When InPd2Sr5 in Fmmm, No. 69 is calculated with PBEsol, the N(E) within ~0.4 eV of EF is 0.575 states/eV per atom.
When TiWAl6 in C2/m is calculated with LDA, the N(E) within ~0.4 eV of EF is 0.305 states/eV per atom.
We ran HISS on Ni4P4Ta5 in P-1, No. 2 and found that its N(E) within ~0.4 eV of EF is 0.236 states/eV per atom.
We ran r²SCAN on Al3CuHf2NiPdZr in Pm, No. 6 and found that its N(E) within ~0.4 eV of EF is 0.538 states/eV per atom and its energy relative to the composition-weighted average of Zr3PdNiCuAl3 and Hf3PdNiCuAl3 in their P-6 forms is -0.348 meV per atom.